Computed values

crystal & system & functional & remark & result \\
\hline
aqueous-phase Si–Br bond breaking induced by the OH⁻ ion in Si(SiH$_{3}$)$_{3}$–Br (model cluster for halogen-etched silicon) & 2 further explicit waters, etchant at 1 mol/L, direct path with no adduct & LC-ωPBE-D3(BJ)/SMD//B3LYP-D4 & this method missed its lab check; rough, as its top isn't a saddle & largest free energy barrier at 25 °C measured from the reactants or any preceding minimum 37.8 kJ mol⁻¹; log10 of the Eyring rate constant per bond (s⁻¹) at 25 °C and 1 M etchant 6.2 \\
the aqueous cleavage of the Si-H bond of Si(SiH3)3-H (a cluster model of silicon) by HF & 4 further explicit waters, etchant at 1 mol/L, associative path & LC-ωPBE-D3(BJ)/SMD//B3LYP-D4 & this method missed its lab check & largest free energy barrier at 25 °C measured from the reactants or any preceding minimum 96.9 kJ mol⁻¹; log10 of the Eyring rate constant per bond (s⁻¹) at 25 °C and 1 M etchant -4.2 \\
the aqueous cleavage of the Si-Ge bond of SiH2(OH)-GeH3 (a cluster model of SiGe) by water (helped by NH3) & 3 further explicit waters, etchant at 1 mol/L, associative path & r2SCAN-D4/SMD//B3LYP-D4 & this method missed its lab check; ωB97M-V's barriers for Ge and SiGe are far above those from measured etch rates & largest free energy barrier at 25 °C measured from the reactants or any preceding minimum 41.0 kJ mol⁻¹; log10 of the Eyring rate constant per bond (s⁻¹) at 25 °C and 1 M etchant 5.6 \\
H$_{3}$PO$_{4}$-assisted hydrolysis of the Si–H bond in SiH$_{3}$-H in aqueous solution & 3 further explicit waters, etchant at 1 mol/L, direct path with no adduct & LC-ωPBE-D3(BJ)/SMD//B3LYP-D4 & this method missed its lab check & largest free energy barrier at 25 °C measured from the reactants or any preceding minimum 125.9 kJ mol⁻¹; log10 of the Eyring rate constant per bond (s⁻¹) at 25 °C and 1 M etchant -9.3 \\
aqueous oxidation of the Si-H bond of SiF3-H by peracetic acid with HF & 3 further explicit waters, etchant at 1 mol/L, its parts already together, an alternative to the lowest path found, multistep oxidation & LC-ωPBE-D3(BJ)/SMD//B3LYP-D4 & this method missed its lab check & largest free energy barrier at 25 °C measured from the reactants or any preceding minimum 93.9 kJ mol⁻¹ \\
Ga-O bond cleavage by HF in aqueous solution in Ga(OH)$_{2}$(H$_{2}$O)-OZn(OH)(H$_{2}$O)$_{2}$ (a cluster model for In, Ga, Zn or Sn oxides such as IGZO or ITO) & 3 further explicit waters, etchant at 1 mol/L, a path on which the metal first binds the new group & LC-ωPBE-D3(BJ)/SMD//B3LYP-D4 & this method missed its lab check; the metal has fewer neighbors than in many solids, so may react far more easily than its film; the metal may hold too few waters; ωB97M-V's barriers on metals are below measured ones; forms with a further bridge, which can be much lower, were left out & largest free energy barrier at 25 °C measured from the reactants or any preceding minimum 39.2 kJ mol⁻¹; log10 of the Eyring rate constant per bond (s⁻¹) at 25 °C and 1 M etchant 5.9 \\
aqueous Si-Sn scission with HF$_{2}$⁻ as the etching species (SiH$_{2}$(OH)-SnH$_{3}$ cluster for SiGeSn) & 3 further explicit waters, etchant at 1 mol/L, associative path & LC-ωPBE-D3(BJ)/SMD//B3LYP-D4 & this method missed its lab check; rough, as its top isn't a saddle & largest free energy barrier at 25 °C measured from the reactants or any preceding minimum 50.8 kJ mol⁻¹; log10 of the Eyring rate constant per bond (s⁻¹) at 25 °C and 1 M etchant 3.9 \\
the aqueous cleavage of the Si-Ge bond of SiH3-GeH3 (a cluster model of SiGe) by NH2O⁻ & 3 further explicit waters, etchant at 1 mol/L, associative path & DLPNO-CCSD(T)/CBS//B3LYP-D4 plus ωB97M-V/SMD solvation & this method missed its lab check; ωB97M-V's barriers for Ge and SiGe are far above those from measured etch rates & largest free energy barrier at 25 °C measured from the reactants or any preceding minimum 48.6 kJ mol⁻¹; log10 of the Eyring rate constant per bond (s⁻¹) at 25 °C and 1 M etchant 4.3 \\